Crystal & Space group & System & Method & Result \\
\hline
IrLa2 & P-3m1, #164 & (10-10) surface plane, slab thickness = 3.6 Å & rev-vdW-DF2 & density of states within about 0.2 eV of the Fermi level 1.831 states/eV per atom \\
Bi2AsS & R-3m & (11-20) surface, 8.0 Å film & DFT-PBEsol & density of states within about 0.2 eV of the Fermi level 0.373 states/eV per atom \\
Ti5Pd & Cmmm & (100) surface, 8.7 Å film & SG4 & density of states within about 0.2 eV of the Fermi level 1.581 states/eV per atom \\
CoZrSi & P4/nmm, #129 & - & v2-sregTM & density of states within about 0.2 eV of the Fermi level 0.787 states/eV per atom \\
Al4Cu2Co & R-3m, #166 & (11-20) surface plane, slab thickness = 6.9 Å & DFT (LDA) & density of states within about 0.2 eV of the Fermi level 0.673 states/eV per atom; largest spin moment on one atom 0.007 μB \\
Nb2Co3Sn & - & (10-10) film, about 9 Å thick (on the ordered crystal's own axes) & DFT-HSE06 & density of states within about 0.2 eV of the Fermi level 0.582 states/eV per atom \\
Al3ZnSc3Si2 & P-62m, #189 & - & WC & density of states within about 0.2 eV of the Fermi level 0.534 states/eV per atom \\
Cu3FeZr4 & P4/mmm, #123 & (110) surface plane, slab thickness = 6.8 Å & DFT-r2SCAN & density of states within about 0.2 eV of the Fermi level 0.851 states/eV per atom; spin polarisation near the Fermi level 10.70 %; largest spin moment on one atom 2.059 μB \\
Li2UN2 & P-3m1 & (11-20) surface, 3.4 Å film & PBEsol+SOC & density of states within about 0.2 eV of the Fermi level 1.065 states/eV per atom; largest spin moment on one atom 1.033 μB; largest orbital moment on one atom, in size 0.898 μB \\
Ga3RhSc2 & P63/mmc, #194 & (10-10) surface plane, slab thickness = 4.5 Å & DFT-PBEsol & density of states within about 0.2 eV of the Fermi level 0.885 states/eV per atom \\
Ga2ZnMgBa & I-4m2, #119 & (100) surface plane, slab thickness = 4.5 Å & DFT-PBEsol & density of states within about 0.2 eV of the Fermi level 0.568 states/eV per atom \\
InRh2Zr2 & P4/mbm, #127 & (100) surface plane, slab thickness = 7.5 Å & MGGAC & density of states within about 0.2 eV of the Fermi level 0.598 states/eV per atom \\